| Crystal | Symmetry | Case | Functional | Remark | Largest principal electron effective mass (HSE06) [m0] | Maximum HSE06 carrier effective mass (electron or hole, any direction) [m0] |
|---|---|---|---|---|---|---|
| NaSbSe2 | C2/c, No. 15 | carriers: both | HSE06 | or more | 50 | 50 |